Calculated properties

amorphous Ga-Zn mixed oxide with a molar Ga-to-Zn ratio of 1:1, 11 O atoms (those within 4 Å of the defect) at an O vacancy (charge 0; the missing O was bonded to 1 Ga and 2 Zn; nearest metals Ga at 1.5 Å, Zn at 1.6 Å, Zn at 1.7 Å, Zn at 3.5 Å and Zn at 3.6 Å)
functional: DFT-r2SCAN
remark: not checked against measurements; a learned potential made the glass
initial-state contribution to the mean oxygen 1s binding-energy shift from the same atoms in the absence of the defect: 0.00 eV